Simulation summary

* Sn3Y5 (101) (space group I4/mcm), 10.8 Å film: optPBE-vdW work function 3.53 eV
* Zr2AlSi2 (space group P-1), Ga substituting for Al, 1 in 6: HSE06 hybrid DFT density of states within about 0.4 eV of the Fermi level 0.375 states/eV per atom